Simulation summary

[rev-vdW-DF2] HfSb2 (Pnnm), (010) surface, 3.7 Å film: E_vac − EF = 4.19 eV